Simulation summary

We ran DFT-PBEsol on Ca2LaNbO6 (R-3, no. 148) and found that its static ε_r is 36. In experiments on Ca(La0.5Nb0.5)O3 (alloy, perovskite, P21/c), the static permittivity is 23 (ceramic, microwave frequency).
When ZnGeO3 (Amm2) (+0.8% uniaxial strain along [010]) is calculated with r2SCAN+D3(BJ)-ATM, the static ε_r is 7.